Simulation summary

compound; space group; system; functional; remark; result
Nb₂BaNaO₆; No. 123; Sr_{Ba} defect, x_Sr = 16.7%; MS-B86bl; -; electronic density of states near the Fermi level (within about 0.4 eV) 0.166 states/eV per atom
CaZnAs; C2/m; (001) surface, 12.7 Å film; HISS; -; E_vac − E_CBM 2.30 eV
NbWMo; -; (110) film, about 8 Å thick ({10-10} on the underlying hexagonal axes), with Ta for the outermost W; r2SCAN; -; WF 3.78 eV
ZnSiSb₂; No. 122; (110) face, 6.4 Å thick film; r2SCAN; -; "mean nearest-neighbor separation 2.562 angstrom; film thickness t from the outermost nuclear positions 5.012 angstrom; minimum interatomic distance 2.486 angstrom"
PdSe₂ (palladium diselenide); No. 205; -; WC; -; calculated occupied-unoccupied gap 0.000 eV
ZnIr₇; No. 225; neutral v_{Ir} defect (next to 10 Ir and 2 Zn), zinc-rich, 32 atoms/cell; r²SCAN-L; doubtful: it includes the strain energy of another functional's geometry; defect formation enthalpy ΔH_f 1.39 eV
Al₂ZnSeTe₃; No. 1; -; B1WC; doubtful: the k-points may have missed a band edge, or a crossing of bands; "calculated largest energy gap near the Fermi level 2.491 eV; calculated occupied-unoccupied gap 2.491 eV"
InSiS₃; No. 12; two-dimensional structure, 1-layer-thick film; rev-vdW-DF2; -; enthalpy of formation -0.60 eV per atom
ZrMgSi₂O₇; No. 5; neutral v_{Si} defect, 33-atom supercell, referenced to the pure elements; WC; doubtful: it includes the strain energy of another functional's geometry; defect formation enthalpy ΔH_f 15.21 eV
Ni3Au2CuSn2; Pm; neutral Au vacancy (next to 2 Au, 6 Ni and 4 Sn), 32-atom cell; PBEsol; -; "mean outward displacement of first-shell atoms from the defect site -0.077 angstrom; maximum atomic displacement in the host lattice 0.307 angstrom"
Pt₅S₄Se₃Te₃; No. 1; neutral v_{Se} defect (site 1 of 3), 30-atom supercell, referenced to the pure elements; r²SCAN+D3(BJ); -; defect formation enthalpy ΔH_f 1.72 eV
La₄N₂O₃; No. 12; neutral v_{La} defect (6-fold site), 45-atom simulation cell; HSE06; -; "calculated occupied-unoccupied gap 1.319 eV; net spin magnetisation per cell 3 Bohr magnetons; maximum spin magnetic moment on a single atom 0.884 Bohr magnetons"